{"formula": "Nb2Mn", "sg": "I4/mcm", "xc": "MACE-MPA-0 (machine-learned potential)", "C44 [GPa]": 36.81, "ν_VRH": 0.394, "aggregate compressional wave velocity V_P [km/s]": 5.264, "aggregate shear-wave velocity V_S [km/s]": 2.201, "Debye temperature derived from elastic moduli [K]": 292.2}
{"formula": "AgCuIn2S4", "sg": "I-42m", "xc": "DFT-PBEsol", "C44 [GPa]": 29.57, "ν_VRH": 0.363, "aggregate compressional wave velocity V_P [km/s]": 4.460, "aggregate shear-wave velocity V_S [km/s]": 2.069, "Debye temperature derived from elastic moduli [K]": 246.8}